{"formula": "GaNb3N", "sg": "Cmcm, no. 63", "case": "+1.6% biaxial strain in the (001) plane, other dimensions held", "xc": "HSE06", "density of states within about 0.2 eV of the Fermi level [states/eV per atom]": 0.398, "energy relative to the unstrained cell [meV/atom]": 11.23, "mean in-plane stress, positive in tension [GPa]": 7.484}
{"formula": "InNiPtMg", "sg": "F-43m, no. 216", "xc": "r2SCAN", "volume [Å³/atom]": 15.6}
{"formula": "stannite Cu2CdSiTe4", "sg": "I-42m", "xc": "PBEsol+D3(BJ)", "volume [Å³/atom]": 27.0}
{"formula": "Cd3PbS4", "sg": "Pm, no. 6", "xc": "PBEsol", "formation energy [eV/atom]": -0.52}
{"formula": "K2TeO2F4", "sg": "I4/m, no. 87", "xc": "mBJ", "computed band gap [eV]": 6.02}
{"formula": "Sn2AgSe3", "sg": "Immm, no. 71", "case": "-2% biaxial strain in the (001) plane", "xc": "PBEsol", "density of states within about 0.2 eV of the Fermi level [states/eV per atom]": 0.329, "energy relative to the unstrained cell [meV/atom]": 6.059, "mean in-plane stress, positive in tension [GPa]": -2.049}
{"formula": "seleninyl fluoride", "sg": "Pca21, no. 29", "xc": "HSE06+D3", "remark": "doubtful", "hole mass (harmonic mean over directions) [m_e]": 1.693}
{"formula": "TlLaSeTe", "sg": "P-6m2, no. 187", "xc": "mBEEF", "formation energy [eV/atom]": -1.42}
{"formula": "Ga2Al2NP3", "sg": "P3m1", "xc": "B3PW91", "computed smallest direct gap [eV]": 1.348}
{"formula": "FeBaS2O8", "sg": "P-3m1, no. 164", "case": "+1.5% uniaxial strain along [0001], other dimensions held", "xc": "r2SCAN0", "largest spin moment on one atom [μB]": 3.683}
{"formula": "BiVCl6", "sg": "R-3", "case": "-1% uniaxial strain along [0001]", "xc": "BEEF-vdW", "magnetic moment [μB/atom]": 0.25}
{"formula": "CuFeNiCo", "sg": "Pmm2, no. 25", "case": "+3% biaxial strain in the (001) plane, other dimensions held", "xc": "PBEsol", "density of states within about 0.2 eV of the Fermi level [states/eV per atom]": 0.843, "spin polarisation near the Fermi level [%]": -58.17, "largest spin moment on one atom [μB]": 2.620, "energy relative to the unstrained cell [meV/atom]": 27.27, "mean in-plane stress, positive in tension [GPa]": 12.56}
{"formula": "CrAs", "sg": "I41md", "xc": "PBEsol", "density of states within about 0.2 eV of the Fermi level [states/eV per atom]": 0.767, "mean Fermi velocity [10⁵ m/s]": 2.181, "spin polarisation near the Fermi level [%]": 4.29, "largest spin moment on one atom [μB]": 0.687, "lab value": "CrAs (phase not stated): ordered moment 1.7 μB (for Cr, helimagnetic, ambient pressure, neutron diffraction)"}
{"formula": "SnWSr4O8", "sg": "P4/mmm, no. 123", "case": "+3% uniaxial strain along [100]", "xc": "r2SCAN", "volume [Å³/atom]": 14.8}
{"formula": "MnPbSb2O8", "sg": "Cmmm", "case": "on the lattice of MnSnSb2O8", "xc": "SevenNet-l3i5 (machine-learned potential)", "bulk modulus [GPa]": 173}
{"formula": "C32H30O8S2", "sg": "P-1, no. 2", "case": "at 1.5 GPa", "xc": "LDA", "hole mass (harmonic mean over directions) [m_e]": 5.151}